rhombohedral Cu$_{6}$Al(11$\bar{2}$0) (R$\bar{3}$m), 5.2 Å thick | HISS (remark: doubtful: it includes the strain energy of another functional's geometry) | surface energy: 1.4 J/m²
tetragonal ordered IrIn$_{0.5}$Ga$_{0.5}$(110) (P4/mmm), 10.5 Å thick | r²SCAN+SOC | surface energy: 1.6 J/m²
orthorhombic RuGa$_{2}$(001) (Fddd), 8.7 Å thick | r²SCAN+D3(BJ)-ATM | surface energy: 2.0 J/m²
trigonal ordered Mg$_{0.5}$Hg$_{0.5}$Te(11$\bar{2}$0) (P3m1), 4.6 Å thick | SCAN (remark: doubtful: it includes the strain energy of another functional's geometry) | surface energy: 0.2 J/m²
cubic NiBi$_{2}$(001) (Pa$\bar{3}$), 9.7 Å thick | hybrid DFT (HSE06) (remark: doubtful: it includes the strain energy of another functional's geometry) | surface energy: 0.3 J/m²
orthorhombic LaAuInGa$_{2}$(100) (Imm2), 6.5 Å thick | DFT (PBEsol) | surface energy: 1.1 J/m²
CrCu8 (I4/mmm), (001) surface, 7.3 Å film | DFT (r2SCAN) | surface energy: 1.7 J/m²
cubic VMn$_{2}$Co(110) (Fm$\bar{3}$m), 4.0 Å thick | MACE-MPA-0 (machine-learned potential) | surface energy: 2.1 J/m²